First-principles data

Si(111), with one H on each top Si atom, etch step (*Si)SiH2Cl + H2O(g) → *SiH + SiH2Cl(OH)(g) (H2O breaking the last Si-Si back bond), 1.15 nm² cell; transition-state theory on RPBE//r2SCAN+rVV10 (remark: r2SCAN+rVV10 missed its lab check on barriers); log10 of the rate of passing over the activation barrier in s⁻¹ per available site, gas reactant at 1 Torr, 25 °C -20.7; log10 of the rate of passing over the activation barrier in s⁻¹ per available site, gas reactant at 1 Torr, 250 °C -10.8; log10 of the rate of passing over the activation barrier in s⁻¹ per available site, gas reactant at 1 Torr, 600 °C -5.5